Computed values

DFT-r2SCAN predicts that Sn on Ru's site in amorphous Ru50Zr50 (mean over sites) (remark: this method missed its lab check; a learned potential made the glass; some hops differ from the host atom's; sites were chosen for an easy hop of the host's atom) has an activation energy offset from ruthenium self-diffusion by vacancy hopping (migration energy difference minus vacancy binding energy) of -0.15 eV.